First-principles data

Q: What does harmonic transition-state theory on RPBE//rev-vdW-DF2 give for CH3C(CH3)NC(CH3)NC(CH2)CH2* → CH3C(CH2)NC(CH3)NC(CH2)CH2* + H* on Cu(111)?
A: The log10(k_1/s⁻¹), forward step, T = 200 °C is 2.7, the log10(k_1/s⁻¹), forward step, T = 300 °C is 4.3, the log10(k_1/s⁻¹), forward step, T = 400 °C is 5.5 and the base-10 logarithm of the per-site reverse rate constant in s⁻¹ at 300 °C and unit coverages is 9.4.

Task: estimate the CCSD(T)//ωB97X-D3(BJ) result for dissociative electron ionisation of an isolated CoCl(OH) molecule into CoCl⁺, neutral OH and 2 outgoing electrons (remark: not checked against measurements).
Answer: thermochemical reaction threshold ΔE(0 K) 12.95 eV

Task: estimate the transition-state theory on r²SCAN+rVV10 result for the reaction MoCl5 → MoCl4* + Cl* at a full inhibitor layer of pyridine (bound by pyridine → C5H4N* + ½ H2; 4.7 per nm²) on clean tungsten (110) surface (A = 1.48 nm², P = 10 Pa) (remark: not checked against measurements; each molecule is taken to wait as the bound ion; from a constrained structure, not a true saddle; the inhibitors move aside, over an unknown barrier; the top may be a constrained point on the way into the layer; with estimated vibrations).
Answer: lg(k_rev/s⁻¹), T = 400 °C 9.1

Task: estimate the r²SCAN+rVV10 result for wurtzite AlN with Be on 4.17% of the cation sites and Ge on 4.17% of the cation sites (stress-free, one quasi-random Al44Be2Ge2N48 cell, single domain) (remark: not checked against measurements).
Answer: e33 1.44 C/m2, e31 -0.56 C/m2, e15 -0.29 C/m2 and thin-film piezoelectric stress constant e31,f (clamped) -0.96 C/m2

Task: estimate the HSE06 ΔSCF on r²SCAN+rVV10 geometries result for a surface Zn atom (bonded to 3 O, and to C and Zn of the adsorbate; 1.5 Å below the adsorbate-free surface's top heavy atom) beside intact adsorbed ZnMe2 on bare amorphous InGaZnO4 (coverage 0.86 per nm²) (remark: its lab check passed, but had no case like this; one small patch, and a learned potential made the glass; its calibration, in a metal, may not carry over; at best metastable, as a reacted form is lower).
Answer: Zn 2p3/2 XPS binding energy referred to the vacuum level of the surface before adsorption and calibrated to a single measured peak 1027.61 eV

Task: estimate the PBEsol + Landauer transport result for the [1-10]-axis Σ11 (332) symmetric tilt CSL boundary with titanium solute atoms in body-centred cubic molybdenum (replacing Mo, 1.07 solute atoms per nm²) (remark: the same calculation in r2SCAN missed its lab check on pure metals' clean boundaries; the solute hardly binds there; the solute's site lies off the boundary plane; may not be converged).
Answer: segregation-induced change in GB specific resistance -0.022 fΩ m², specific resistance 0.863 fΩ m², average reflection probability R 51.8 % and ballistic Landauer conductance per unit area 0.6006 ×10¹⁵ S/m²

Q: What does rev-vdW-DF2 on r²SCAN+rVV10 geometries give for one Kr atom in SiO2 (amorphous, ordinary density, from bond switching) (one amorphous cell, at its Si7O7 ring bottleneck, nearest atom 2.27 Å from the center in the gas-free matrix, minimum penetrant–matrix distance Kr–O 2.65 Å) (remark: the same calculation in r2SCAN+rVV10 missed its lab check on average over such films; the glass is a bond-switching model)?
A: The permeation energy barrier ΔE_perm (top of the easiest pathway through the glass, with the free gas as zero) is 1.42 eV and the migration energy E_m (deepest site to the peak of the lowest-barrier path across the glass) is 1.72 eV.

Q: What does DFT-PBEsol give for S migration by the interstitial mechanism in HfO2 (Pca21) (path: the lowest for long-range travel along one line, charge +2) (remark: a rival form or path lies close; not checked against measurements)?
A: The ΔP_min, lowest principal value of the transition-state elastic dipole tensor less the orientational average of the ground-state one (P > 0 for expansion) is -5.6 eV, the ΔP_2 (ΔP_1 ≤ ΔP_2 ≤ ΔP_3), principal values of the saddle-point elastic dipole minus the orientation-averaged ground-state dipole, positive = expansive is 3.1 eV and the largest principal value of the saddle-point elastic dipole tensor relative to the orientationally averaged ground-state dipole tensor (positive for lattice expansion) is 17.4 eV.